r2SCAN meta-GGA predicts that Pd2CuGe in Cmcm, No. 63 has a real part of the dielectric constant at a wavelength of 633 nm of -3.6 and an ε_2 at 633 nm of 16.